DFT results

| formula | case | method | remark | result |
|---|---|---|---|---|
| Ru(0001), with a quarter layer of O in hcp hollows (2×2) | surface Ru atom (bonded to O and 9 Ru, and to C of the adsorbate; 1.1 Å below the adsorbate-free surface's top heavy atom) beside intact adsorbed butanal, coverage 0.99 per nm² | r2SCAN ΔSCF on r2SCAN+rVV10 geometries | its lab check passed, but had no case like this | Ru 3d5/2 binding energy (referenced to the Fermi level, calibrated to one measured line) 279.99 eV; Ru 3d5/2 CLS relative to the substrate component -0.01 eV; initial-state Ru 3d5/2 chemical shift referenced to the substrate signal -0.02 eV; final-state component of the Ru 3d5/2 CLS (referenced to the substrate line) 0.01 eV |
| bare RuAl(110) | surface Ru atom (bonded to H, 6 Al and 4 Ru, and to Si of the adsorbate; 0.2 Å above the adsorbate-free surface's top heavy atom) beside intact adsorbed SiH3, coverage 1.00 per nm² | r2SCAN ΔSCF on r2SCAN+rVV10 geometries | its lab check passed, but had no case like this; partly dissociated, with a bond stretched by over 18%; its calibration, in a metal, may not carry over; at best metastable, as a reacted form is lower | Ru 3d5/2 binding energy (referenced to the Fermi level, calibrated to one measured line) 278.97 eV |